Calculated properties

| Crystal | Space group | Functional | Result |
|---|---|---|---|
| Rh₃Ni | P6₃/mmc | r2SCAN meta-GGA | crystal density 11.58 g/cm³; decomposition energy ΔE_d (compound minus competing phases) 25 meV atom⁻¹; cohesive energy 5.22 eV per atom; density of states at the Fermi level 0.95 per eV per atom |
| Be₂MgSe₃ | Cmc2₁ | r²SCAN+rVV10 | crystal density 3.92 g/cm³; decomposition energy ΔE_d (compound minus competing phases) 37 meV atom⁻¹; cohesive energy 4.03 eV per atom |